Simulation summary

Formula	Space group	Case	Method	Remark	Result
SrPdMnGe2	I-4m2	neutral Mn-on-Pd antisite, 25-atom cell	MS2	doubtful: the run may have ended in a false, metastable or unconverged electronic or spin state	spin polarisation near the Fermi level 14.60 %; net spin moment of the cell 22.05 μB
VGe₂	I4/mmm, no. 139	-	HSEsol	-	calculated band gap 0.00 eV
Nb₄AsP₃	Pm, no. 6	substitutional Pb on the As site (site 2 of 2), 1 in every 4 substituted	DFT (r2SCAN)	-	calculated gap between filled and empty levels 0.000 eV
Mg4CdTe5	Cm	neutral Mg vacancy (site 3 of 4), 30-atom cell	DFT-PBEsol	doubtful: the moment doesn't fit the electron count, so bands are partly filled on this k-mesh	net spin moment of the cell 1.546 μB; largest spin moment on one atom 0.171 μB
Rh₂Pd	I4/mmm, no. 139	-	BLYP	doubtful: it includes the strain energy of another functional's geometry	formation energy 0.12 eV per atom
Mg₂Si	Pnma, no. 62	substitutional As on the Si site, 1 in every 16 substituted	hybrid DFT (HSE06)	-	density of states within about 0.4 eV of the Fermi level 0.123 states/eV per atom
Au₂HgSiSTeSe₂	Cm, no. 8	-	hybrid DFT (HSE06)	doubtful: it includes the strain energy of another functional's geometry	energy of mixing from Au2HgSiSSe3 and Au2HgSiSTe3 in the Cm structure 5.692 meV/atom
Ca₅Mg₄Al	P4/mmm, no. 123	-	DFT-PBEsol	-	formation energy -0.11 eV per atom